Simulation summary

[r²SCAN ΔSCF on r²SCAN+rVV10 geometries] β-Si3N4(0001) with 6.0 NH2 and 6.0 NH per nm², Cl atom (bonded to Nb; accepting 2 H bonds from N; one of 5 alike) of intact adsorbed NbCl5, coverage 0.67 per nm² (remark: not checked against measurements): initial-state part of the Cl 2p3/2 shift (relative to Cl bonded to Nb in gaseous NbCl5, 2.32 Å from its heavy neighbour) = -1.30 eV
[r²SCAN ΔSCF on r²SCAN+rVV10 geometries] bare (111)-oriented iridium surface, Cl atom (bonded to Mo) of intact adsorbed MoCl5, at a coverage of 0.98/nm² (remark: not checked against measurements; may be in another magnetic state): initial-state part of the Cl 2p3/2 shift (relative to Cl bonded to H in gaseous HCl, after adding the adsorbate-free surface's work function) = -0.42 eV
[r²SCAN ΔSCF on r²SCAN+rVV10 geometries] pristine InP(110), Cl atom (in ClMoO2; bonded to Mo) of the adsorbed product of the step MoO2Cl2 → MoO2Cl* + Cl*, at a coverage of 0.68/nm² (remark: not checked against measurements; the product may have lower forms): initial-state part of the Cl 2p3/2 shift (relative to Cl bonded to Mo in gaseous MoO2Cl2) = -0.09 eV
[r²SCAN ΔSCF on r²SCAN+rVV10 geometries] bare (0001)-oriented ruthenium surface, Cl atom (bonded to Nb) of intact adsorbed NbCl5, at a coverage of 0.99/nm² (remark: not checked against measurements): initial-state part of the Cl 2p3/2 shift (relative to Cl bonded to Nb in gaseous NbCl5, 2.27 Å from its heavy neighbour, after adding the adsorbate-free surface's work function) = -1.65 eV
[r²SCAN ΔSCF on r²SCAN+rVV10 geometries] pristine RuAl(110), Cl atom (bonded to Si) of intact adsorbed SiMeCl3, at a coverage of 1.00/nm² (remark: not checked against measurements; at best metastable, as a reacted form is lower): initial-state part of the Cl 2p3/2 shift (relative to Cl bonded to Si in gaseous SiMeCl3, after adding the adsorbate-free surface's work function) = 0.97 eV
[r²SCAN ΔSCF on r²SCAN+rVV10 geometries] clean α-Al2O3(0001), Cl atom (bonded to O of the surface) of reacted Cl2 (split into Cl (on O) and Cl (on Al)), at a coverage of 0.73/nm² (remark: not checked against measurements; other products may be lower): initial-state part of the Cl 2p3/2 shift (relative to Cl bonded to Cl in gaseous Cl2) = -0.45 eV
[r²SCAN ΔSCF on r²SCAN+rVV10 geometries] clean Si(100)-p(2×2) surface with asymmetric dimers, Cl atom (bonded to Ta; Cl-Ta 2.25 Å; one of 2 alike) of intact adsorbed TaCl5, at a coverage of 0.85/nm² (remark: not checked against measurements; partly dissociated, with a bond stretched by over 18%; at best metastable, as a reacted form is lower): initial-state part of the Cl 2p3/2 shift (relative to Cl bonded to Ta in gaseous TaCl5, 2.27 Å from its heavy neighbour) = 0.54 eV
[r²SCAN ΔSCF on r²SCAN+rVV10 geometries] bare (110)-oriented tungsten surface, Cl atom (in Cl3Hf; bonded to Hf) of the adsorbed product of the step HfCl4 → HfCl3* + Cl*, at a coverage of 0.88/nm² (remark: not checked against measurements; the product may have lower forms): initial-state part of the Cl 2p3/2 shift (relative to Cl bonded to Hf in gaseous HfCl4, after adding the adsorbate-free surface's work function) = -0.48 eV